DFT results

Compound, Space group, Method, Bulk modulus K [GPa]
AgTaCl6, R-3, BEEF-vdW, 16
cubic In4PTe3, Pm-3m, PET-OMAD-S (machine-learned potential), 53
cubic Pd2AgSn, Fm-3m, MACE-MPA-0 (machine-learned potential), 108
trigonal HfNb2V3N6, P312, PBEsol, 306
monoclinic BaMgYWO6, Cm, PBEsol, 146
Pt8Ga, I4/mmm, PBEsol, 271
tetragonal AlLaSn, P4/nmm, PBEsol, 61
orthorhombic BaMnNiSbAs, C222_1, SevenNet-l3i5 (machine-learned potential), 47